Simulation summary

crystal	symmetry	functional	remark	bulk-to-shear modulus ratio	speed of longitudinal sound waves [km s⁻¹]	shear wave velocity [km s⁻¹]	mean acoustic wave velocity [km s⁻¹]	θ_Debye [K]	minimum lattice thermal conductivity [W/m·K]
Hf5FeCo4	P4/mmm	r²SCAN	metallic, and in good metals electrons carry most of the heat	1.83	4.60	2.59	2.88	341	0.86